[r²SCAN-D4/SMD//B3LYP-D4] aqueous peracetic acid oxidation of the Ge-Si bond in a Ge(OSiH3)3-SiH3 cluster representing SiGe with a native oxide layer, 3 additional explicit water molecules, 1 M etchant, stepwise oxidation (remark: this method missed its lab check): G(reactant complex) − G(separated reactants) at 25 °C = 21.4 kJ/mol, Gibbs free energy change from the isolated reactants to the first intermediate, in which the bond remains intact, at 25 °C = 24.0 kJ/mol, Gibbs free energy ΔG at 25 °C of the second transition state, in which the Ge–Si bond breaks and H is transferred, referenced to infinitely separated reactants = 25.2 kJ/mol, G(INT2) − G(separated reactants) at 25 °C (bond cleaved, no new bond in its place) = -8.5 kJ/mol, Gibbs energy of the third transition state relative to the separated reactants (2 Ge-O bonds form and O-O breaks, 25 °C) = 4.1 kJ/mol, relative Gibbs energy of the post-reaction complex (25 °C, separated reactants as zero) = -412.1 kJ/mol
[HSE06-D3//r²SCAN+rVV10] ClF3 on an AlN(0001) slab with NH2 on three out of four top Al atoms and NH3 on the others, coverage 1.00 per nm², reacted: split into F2Cl (unbound) and F (on H), 1 Cl-F bond opened (remark: not checked against measurements; the slab has an unscreened polarization field; other products may be lower): reactive adsorption energy relative to the gas-phase molecule (negative = exothermic) = -3.67 eV
[r²SCAN+rVV10//rev-vdW-DF2] the reaction cyclo[C(CHCH3)CHCHCHCH]* + O* → cyclo[C(CHCH2)CHCHCHCH]* + OH* on Ir(111) (remark: not checked against measurements): energy change of the surface reaction, each species adsorbed on its own = 0.13 eV
[ωB97X-D3(BJ)] gaseous Se(CF3)2⁺, doublet, cation of: bis(trifluoromethyl)selenium: vibrational zero-point energy = 0.792 eV
[HSE06 (relaxed in HSE06)] substitutional hydrogen on an oxygen site, H_O, in amorphous indium gallium zinc oxide (In:Ga:Zn = 1:1:2), averaged over sites, E_F = CBM, ½O2 and ½H2 references (remark: a learned potential made the glass; not checked against measurements; some of its traps are shallow in r2SCAN, and may ionise in a larger cell): E_f (q = -1) = 4.27 eV
[binary-encounter-Bethe (BEB) theory on Hartree-Fock orbitals with an ωB97M-V threshold] gaseous AlH(NH2)2, name: diamidohydridoaluminium (remark: not checked against measurements): σ_ion (total, electron impact, 10 eV) = 0.0696 Å², σ_ion (total, electron impact, 12 eV) = 0.430 Å², σ_ion (total, electron impact, 15 eV) = 1.45 Å², σ_ion (total, electron impact, 20 eV) = 3.34 Å², σ_ion (total, electron impact, 30 eV) = 5.98 Å², σ_ion (total, electron impact, 50 eV) = 8.06 Å²
[ωB97M(2)//PBE0-D3(BJ)] gas-phase reaction GeH3Et → GeH2 + C2H6 (remark: the same calculation in ωB97M-V missed its lab check): single-step enthalpy barrier at 298 K = 252.9 kJ/mol
[r2SCAN] CdSe (F-43m), slip by 1/2[1-10] on (111), in the glide set (remark: not checked against measurements): unstable stacking energy, atoms relaxed laterally as well as along the fault normal = 575 mJ/m², u_max/u_slip on the γ-line, relaxed both normal to the plane and sideways = 0.25
[rev-vdW-DF2] Cl/IrSi(011), Si-terminated, axes b < a < c, cell cross-section 1.57 nm^2: Φ(θ = 0.6 nm⁻²) = 5.17 eV, average net Bader charge on each adsorbate at 0.6 nm^-2 = -0.73 e, Φ(θ = 2.5 nm⁻²) = 5.69 eV, average net Bader charge on each adsorbate at 2.5 nm^-2 = -0.72 e, Φ(θ = 5.1 nm⁻²) = 6.01 eV, average net Bader charge on each adsorbate at 5.1 nm^-2 = -0.70 e
[r²SCAN+rVV10] a-SiBCN containing 8 at.% H (Si28B24N54C8H10 cell), one CH4 molecule (remark: not checked against measurements; the glass is a bond-switching model; for the intact gas, which may also react with the glass; in some cells counted from a lower form of the glass): solution energy at the most stable site (relative to the free gas, negative if bound, median of 5 cells) = -0.40 eV, solution energy E_sol including ZPE at the lowest-energy site (vs. the free gas, negative = bound, median of 5 cells) = -0.36 eV
[r²SCAN+rVV10] aluminum-doped ZrO2 in the polar Pca2_1 phase, Al on 6.25% of cation sites with compensating V_O on 1.56% of O sites, biaxially strained (-1%) (111) film, one Zr30Al2O63 special quasi-random supercell, monodomain state, direction 1 the long axis and direction 3 the polar axis, with P measured from fluorite (remark: not checked against measurements; the polar phase is strongly distorted): C44 = 69 GPa, C55 = 37 GPa, C66 = 82 GPa
[rev-vdW-DF2] SiClF3 adsorbed on Si-terminated ZrSi2(021) (axes c < a < b): F–Si bond length in the adsorbate = 1.58 Å, Si–Cl bond length in the adsorbate = 2.02 Å
[r²SCAN+rVV10] Ti single atom on free-standing 1L 1T-PtSe2 with one V_Pt, at the transition state for crossing the sheet: z coordinate relative to the sheet's mid-plane = -1.16 Å, QTAIM charge of Ti = 1.58 e, Hirshfeld-partitioned spin magnetization on Ti = 0.00 Bohr magnetons, spin moment of the whole cell (N↑ − N↓) = 0 Bohr magnetons, minimum Ti–Se distance = 2.44 Å, minimum Ti–Pt distance = 2.50 Å
[PBEsol ΔSCF on r²SCAN+rVV10 geometries] W(110) (clean surface), Cl atom (in Cl4Ta; bonded to Ta) of reacted TaCl5 (split into Cl4Ta (on W) and Cl (on W)), at a coverage of 0.88/nm² (remark: not checked against measurements; other products may be lower): core-level shift (CLS) of Cl 2p3/2, after addition of the surface's pre-adsorption work function, with respect to the mean over the distinct Cl atoms bound to Ta in the free TaCl5 molecule = -2.56 eV
[LDA] wurtzite AlN with 12.5% Be and 12.5% Hf on the cation sublattice, zero pressure, one Al36Be6Hf6N48 SQS (remark: the same calculation in r2SCAN+rVV10 missed its lab check; linear only in small fields): square of the thickness-mode electromechanical coupling factor k_t = 16.6 %
[HSE06] gallium phosphide, Y_Ga defect, uncharged (remark: from a small supercell, whose images affect the defect strongly): Y-P bond length (4 nearest P atoms) = 2.62 Å, radial force constant k_r between Y and each of its 4 nearest P neighbours = 8.2 eV/Å²
[PBE0-D3(BJ)] gas-phase reaction Si(vinyl)(OMe)3 → SiH(OMe)3 + C2H2 (remark: not checked against measurements): single-step enthalpy barrier at 298 K = 373.0 kJ/mol, entropy of activation at 298 K and 1 bar (one step) = -16 J/(mol K)
[scalar-relativistic r²SCAN] isolated O⁰–Zr⁰ atom pair, minimum-energy electronic state among those found: energy of the next electron configuration found above the lowest at 0.3 Å separation = 0.39 eV, energy of the next electron configuration found above the lowest at 0.35 Å separation = 0.05 eV, energy of the next electron configuration found above the lowest at 0.4 Å separation = 0.20 eV, energy of the next electron configuration found above the lowest at 0.45 Å separation = 0.40 eV, energy of the next electron configuration found above the lowest at 0.5 Å separation = 0.45 eV, energy of the next electron configuration found above the lowest at 0.6 Å separation = 0.04 eV
[RPBE//r²SCAN+rVV10] Ge(110), with one H on each top Ge atom, etch step (*Ge)(*GeH)2GeH + HF(g) → (*Ge)(*GeH)GeHF + *GeH2 (HF breaking the Ge-Ge chain bond), 1.36 nm² cell (remark: r2SCAN+rVV10 missed its lab check on barriers): E_a (from the adsorbed state) = 2.04 eV, transition-state energy relative to the separated reactants = 2.03 eV, backward barrier = 1.02 eV
[transition-state theory on HSE06-D3(BJ)//r²SCAN+rVV10] methylated amorphous SiO2 (a model of SiOCH), with 2.8 Si-CH3 and 1.4 OH per nm², reaction O-H* + Ta(NMe2)5 → O-Ta(NMe2)4* + HNMe2 (Ta(NMe2)5 = pentakis(dimethylamido)tantalum), 1.45 nm² cell, gas at 10 Pa (remark: r2SCAN+rVV10 missed its lab check on sticking probabilities; one patch of a glass that a learned potential made; the slab may have a lower form): log10(k_−1/s⁻¹) for the reverse step at 250 °C = 8.6, log10 of the reactive sticking coefficient at 250 °C = 0.0
[B2GP-PLYP-D3(BJ)//ωB97X-D3(BJ)] gaseous WI3⁺, triplet, cation of: tungsten triiodide (remark: the singlet is spin-contaminated, so the true gap may differ much; a ground state's spin is unsure): relative electronic energy of the singlet (triplet = 0) = 0.13 eV
[HSE06] O interstitial in low-density amorphous InGaZnO4 (5.53 g/cm³), mean across sites (remark: a learned potential made the glass; not checked against measurements, and a related check on crystals missed): E(-2/0) - E_VBM = 1.41 eV
[r²SCAN+rVV10//rev-vdW-DF2] CH3CHCH2 adsorbed on Rh(211) (remark: the same calculation in rev-vdW-DF2 missed its lab check; the slab's lower magnetic state isn't used): chemisorption or physisorption energy (negative if bound) = -1.95 eV, reaction energy of formation from gaseous CH4 and gaseous H2 = 1.21 eV
[PBEsol] β-Si3N4(0001) with surface densities of 6.0 nm⁻² for NH2 and 6.0 nm⁻² for NH, band of the symmetric N-H stretch of weakly hydrogen-bonded NH2 bonded to Si (3 modes per cell) at the reacting site before the step N-H* + HfCp(NMe2)3 → N-Hf(C5H5)(NMe2)2* + HNMe2, supercell cross-section 1.5 nm² (remark: such values missed their lab check in r2SCAN+rVV10): harmonic band position averaged over modes with intensities as weights = 3366 cm⁻¹